First-principles data

## SnPbF8, sheet
r2SCAN meta-GGA results
valence band maximum below the vacuum level: 10.86 eV

## LuTaS$_4$ (space group P-4m2)
DFT (PBE) results
ΔE$_f$: -1.15 eV atom⁻¹